DFT results

DFT (r2SCAN) predicts that tin substituting for aluminum (next to 1 Al, 10 Fe and 3 Ga) in trigonal Fe7GaAl4 (#164) (1-in-12 replacement) has a DOS within ~0.4 eV of EF of 0.516 states/eV per atom, a spin polarization around the Fermi energy of -43.62 %, a total magnetic moment per cell of 50.63 μ_B and a maximum site-projected spin moment of 2.693 μ_B. DFT (PBEsol) gives a neutral sulfur antisite on the copper site in cubic CuSn2S4 (#227) (28-atom supercell) a DOS within ~0.4 eV of EF of 0.358 states/eV per atom. DFT-LDA predicts that the neutral calcium vacancy in tetragonal Ca2ZrPd9 (#123) (24-atom supercell) has a DOS within ~0.4 eV of EF of 0.819 states/eV per atom. DFT (r2SCAN) gives cobalt substituting for vanadium in tetragonal ZrVN2 (#141) (1-in-8 replacement) (remark: not the ground state) a DOS within ~0.4 eV of EF of 0.488 states/eV per atom, a spin polarization around the Fermi energy of 52.90 %, a total magnetic moment per cell of 17.51 μ_B and a maximum site-projected spin moment of 2.180 μ_B. HSE12 gives the neutral platinum vacancy in half-Heusler YbPtSb (24-atom supercell) a DOS within ~0.4 eV of EF of 0.568 states/eV per atom. r2SCAN+D3(BJ)-ATM gives Ga substituting for In (4-fold site) in ScIn2S4 (Imma) (1 in 8) a DOS within ~0.4 eV of EF of 0.365 states/eV per atom. hybrid DFT (HSE06) predicts that a neutral aluminum antisite on the scandium site in tetragonal Sc2Ga2Al (#127) (30-atom supercell) has a DOS within ~0.4 eV of EF of 0.370 states/eV per atom. DFT (r2SCAN) gives Nb substituting for Pu in SrPuO4 (R-3m) (1 in 4) (remark: doubtful) a DOS within ~0.4 eV of EF of 0.029 states/eV per atom and a spin polarization around the Fermi energy of 92.48 %.